formula; space group; functional; result
cubic NaMgSb; F-43m; G0W0 from r2SCAN; "least direct gap by G0W0 from r2SCAN 2.19 eV; excess of the least direct gap over the band gap by G0W0 from r2SCAN 0.00 eV"
orthorhombic Pd₂PtH₂; Immm; DFT (r2SCAN); "density 12.86 g/cm³; energy above competing phases 82 meV/atom; cohesive energy 3.72 eV/atom; states at Fermi level 0.34 per eV per atom"